First-principles data

Compound & Case & Method & Remark & Isotropic component of the germanium-73 hyperfine tensor [MHz] & b(⁷³Ge) (hyperfine tensor with A∥ = a + 2b) [MHz] \\
\hline
zincblende SiGe & substitutional Cu on the Si site, an ordered alloy, charge -2, spin 1/2, about Cs symmetry, nucleus: Ge with 4 Si at 2.40 to 2.41 Å, 3.99 Å from the atom with the most spin, mean of 2 alike & HSE & the isotropic part lacks core polarization & -8.81 & -1.62 \\
Ge & Ge self-interstitial, at the measured lattice, charge +1, spin 1/2, about Cs symmetry, nucleus: Ge with 4 Ge at 2.41 to 2.44 Å, 7.33 Å from the atom with the most spin & HSE & this charge is never the stable one; the isotropic part lacks core polarization & -9.15 & -1.52 \\